Computed values

crystal	space group	method	result	measured
Hf3TiTa4Si9P3S4	P4mm	r²SCAN	D_calc 7.85 g cm⁻³; energy relative to the most stable decomposition products 50 meV per atom; cohesive energy (E_coh) 5.87 eV per atom; N(EF) 0.19 per eV per atom	-
orthorhombic BaLa2O4	No. 63	r²SCAN	D_calc 6.18 g cm⁻³; energy relative to the most stable decomposition products 40 meV per atom; cohesive energy (E_coh) 6.42 eV per atom	-
cubic Cu3NbO6	No. 206	r²SCAN	D_calc 5.82 g cm⁻³; energy relative to the most stable decomposition products 101 meV per atom; cohesive energy (E_coh) 4.89 eV per atom	-
monoclinic Fe3Co2As4	No. 8	r²SCAN	D_calc 7.32 g cm⁻³; energy relative to the most stable decomposition products 131 meV per atom; cohesive energy (E_coh) 3.96 eV per atom; N(EF) 0.30 per eV per atom	-
monoclinic Sn3O2F2	No. 11	r²SCAN+rVV10	D_calc 5.89 g cm⁻³; cohesive energy (E_coh) 4.38 eV per atom	-
tetragonal BaTa18Mo16As4	No. 123	r²SCAN+rVV10	D_calc 12.58 g cm⁻³; energy relative to the most stable decomposition products 25 meV per atom; cohesive energy (E_coh) 6.99 eV per atom; N(EF) 0.54 per eV per atom	-
tetragonal Ti2Fe4AlSb	No. 123	BEEF-vdW	D_calc 7.47 g cm⁻³; energy relative to the most stable decomposition products -22 meV per atom	-
cubic PdAsS	No. 198	r²SCAN	D_calc 6.58 g cm⁻³; energy relative to the most stable decomposition products -52 meV per atom; cohesive energy (E_coh) 3.71 eV per atom; N(EF) 0.48 per eV per atom	-
cubic SrTh3RuS3	No. 221	r²SCAN+rVV10	D_calc 8.38 g cm⁻³; energy relative to the most stable decomposition products 77 meV per atom; cohesive energy (E_coh) 6.33 eV per atom; N(EF) 1.09 per eV per atom	-
monoclinic Cs3GeTe3	No. 15	r²SCAN+rVV10	D_calc 4.65 g cm⁻³; energy relative to the most stable decomposition products -26 meV per atom; cohesive energy (E_coh) 3.00 eV per atom	-
tetragonal CaSiP2	No. 122	r²SCAN	D_calc 2.49 g cm⁻³; energy relative to the most stable decomposition products 27 meV per atom; cohesive energy (E_coh) 4.18 eV per atom	-
Li4Hg29Mn2Se32	Cm	r²SCAN+rVV10	D_calc 7.60 g cm⁻³; energy relative to the most stable decomposition products 59 meV per atom; cohesive energy (E_coh) 2.15 eV per atom	-
monoclinic Sc2GaHfSe6	No. 12	r²SCAN+rVV10	D_calc 5.15 g cm⁻³; energy relative to the most stable decomposition products 90 meV per atom; cohesive energy (E_coh) 4.93 eV per atom	-
monoclinic AgMg8Cd7Te16	No. 6	r²SCAN	D_calc 4.73 g cm⁻³; energy relative to the most stable decomposition products 29 meV per atom; cohesive energy (E_coh) 2.64 eV per atom; N(EF) 0.26 per eV per atom	-
hexagonal AuInO2	No. 194	r²SCAN	D_calc 9.68 g cm⁻³; energy relative to the most stable decomposition products 26 meV per atom; cohesive energy (E_coh) 4.05 eV per atom	-
tetragonal Tm2O2Te	No. 139	r²SCAN	D_calc 9.09 g cm⁻³; energy relative to the most stable decomposition products -92 meV per atom	-
tetragonal silicon dicarbodiimide (Si(CN2)2)	No. 118	r²SCAN	D_calc 1.38 g cm⁻³; energy relative to the most stable decomposition products 215 meV per atom; cohesive energy (E_coh) 5.80 eV per atom	-
monoclinic Na3YI2Br4	No. 14	r²SCAN	D_calc 3.75 g cm⁻³; energy relative to the most stable decomposition products 19 meV per atom; cohesive energy (E_coh) 3.32 eV per atom	-
BaBiO3	P-1	GGA-PBEsol	D_calc 7.55 g cm⁻³; energy relative to the most stable decomposition products 61 meV per atom	BaBiO3 (orthorhombic): density = 7.88 g/cm³
tetragonal KGa2Ge	No. 129	r²SCAN+rVV10	D_calc 4.58 g cm⁻³; energy relative to the most stable decomposition products 31 meV per atom; cohesive energy (E_coh) 2.97 eV per atom; N(EF) 0.24 per eV per atom	-
tetragonal Co3NiSi8	No. 123	r²SCAN	D_calc 5.10 g cm⁻³; energy relative to the most stable decomposition products 194 meV per atom; cohesive energy (E_coh) 4.91 eV per atom; N(EF) 0.30 per eV per atom	-
Y11W12SbO48	Cm	r²SCAN+U	D_calc 7.15 g cm⁻³; energy relative to the most stable decomposition products 85 meV per atom	-
tetragonal BaCu2Te2	No. 139	r²SCAN+rVV10	D_calc 6.80 g cm⁻³; energy relative to the most stable decomposition products 66 meV per atom; cohesive energy (E_coh) 3.92 eV per atom	-
tetragonal BeZnPo2	No. 122	r²SCAN	D_calc 7.23 g cm⁻³; energy relative to the most stable decomposition products 6 meV per atom; cohesive energy (E_coh) 2.62 eV per atom	-
cubic LaPt4Au	No. 216	r²SCAN	D_calc 16.67 g cm⁻³; energy relative to the most stable decomposition products 7 meV per atom; cohesive energy (E_coh) 5.80 eV per atom; N(EF) 0.52 per eV per atom	-
perovskite YVO3	No. 62	r²SCAN	D_calc 5.56 g cm⁻³; energy relative to the most stable decomposition products -41 meV per atom; cohesive energy (E_coh) 6.77 eV per atom	-
trigonal PbHg2Sc3Hf3N5	No. 156	GGA-PBEsol	D_calc 10.80 g cm⁻³; energy relative to the most stable decomposition products 60 meV per atom; N(EF) 0.36 per eV per atom	-
hexagonal Bi3TiF13	No. 193	r²SCAN	D_calc 5.84 g cm⁻³; energy relative to the most stable decomposition products 53 meV per atom; cohesive energy (E_coh) 4.22 eV per atom	-
trigonal Al2CrTe4	No. 164	r²SCAN+U+rVV10	D_calc 4.85 g cm⁻³; energy relative to the most stable decomposition products 31 meV per atom; N(EF) 0.25 per eV per atom	-
triclinic K2ZrO2(O2)	No. 2	r²SCAN	D_calc 3.30 g cm⁻³; energy relative to the most stable decomposition products 40 meV per atom; cohesive energy (E_coh) 4.99 eV per atom	-
cubic Ni7Pt24Bi	No. 221	r²SCAN	D_calc 18.60 g cm⁻³; energy relative to the most stable decomposition products 42 meV per atom; cohesive energy (E_coh) 5.41 eV per atom; N(EF) 0.98 per eV per atom	-
orthorhombic Zr5Si2SbO	No. 63	r²SCAN	D_calc 6.76 g cm⁻³; energy relative to the most stable decomposition products 51 meV per atom; cohesive energy (E_coh) 6.13 eV per atom; N(EF) 0.45 per eV per atom	-